Computed values

1. Al$_{5}$Ti$_{2}$W (#25): MACE-MPA-0 (machine-learned potential) ΔH$_{f}$ -0.26 eV/atom
2. PbTi$_{3}$ (#194): DFT (PBEsol) ΔH$_{f}$ -0.12 eV/atom
3. Al$_{6}$As$_{5}$Sb (#8): DFT (r2SCAN) ΔH$_{f}$ -0.28 eV/atom
4. Pb$_{5}$SSe$_{2}$Te$_{2}$ (#107): hybrid DFT (HSE06) (remark: doubtful: it includes the strain energy of another functional's geometry) ΔH$_{f}$ -0.51 eV/atom
5. C$_{3}$HfNbTa (#107): r2SCAN+D3(BJ)+SOC ΔH$_{f}$ -0.88 eV/atom
6. Mg5Cu (P-62m): DFT (PBEsol) ΔH$_{f}$ 0.03 eV/atom
7. Ca$_{2}$N$_{3}$P (#36): vdW-DF3-opt2 ΔH$_{f}$ -1.23 eV/atom
8. CdSe$_{4}$Sn$_{3}$ (#123): AM05 ΔH$_{f}$ -0.43 eV/atom
9. BrCsF$_{2}$ (#194): r2SCAN+D3(BJ) ΔH$_{f}$ -1.97 eV/atom
10. CuMnNi (#107): MACE-MPA-0 (machine-learned potential) ΔH$_{f}$ -0.01 eV/atom
11. LuNbSe$_{4}$ (#15): DFT (r2SCAN) ΔH$_{f}$ -1.23 eV/atom
12. Co$_{3}$Ni (#221): RPA@PBEsol (remark: doubtful: it includes the strain energy of another functional's geometry) ΔH$_{f}$ 0.00 eV/atom
13. Ti6ZnSi (Pm-3): hybrid DFT (HSE06) ΔH$_{f}$ -0.24 eV/atom
14. BaMgPtO3 (C2/m): vdW-DF2 ΔH$_{f}$ -2.11 eV/atom
15. AlN$_{2}$SiTi$_{4}$ (#187): DFT (PBEsol) ΔH$_{f}$ -1.34 eV/atom
16. Ta3NbCN3 (Pm): DFT (LDA) ΔH$_{f}$ -1.27 eV/atom